Compound & Theory & Bulk-to-site segregation energy [eV] & Shift in the Schottky barrier for electrons [eV] \\
\hline
Se for Ge in plane 1 (site 7, with 3 Ti, 2 Ge and 1 Si as neighbours) at a contact of amorphous Ti0.50(Si,Ge)0.50 on Si0.5Ge0.5, wide sample 3 & r2SCAN (our DFT code, on VASP's structure) & -2.06 & -0.084 \\
wide sample 6 of the Si$_{0.5}$Ge$_{0.5}$/amorphous Ti$_{0.50}$(Si,Ge)0.50 junction with Ge replaced by C at site 6 of atomic plane 1 (neighbour shell of 1 Ti, 1 Ge and 2 Si) & HSE06+SOC & -0.62 & -0.071 \\
silicon contacted by amorphous Ti$_{0.50}$Si$_{0.50}$ (sample 1) with Ga in place of Si at site 2 of plane 3 (4 neighboring Si atoms) & r2SCAN (our DFT code, unrelaxed, k points: 2) & -0.52 & 0.420 \\
Sb dopant occupying void site 1, surrounded by 4 Ti and 5 Si atoms, in the film of amorphous-Ti$_{0.50}$Si$_{0.50}$-on-Si contact sample 23 & HSE06 (our DFT code, unrelaxed, k points: 2, spin orbit: False) & 0.06 & -0.140 \\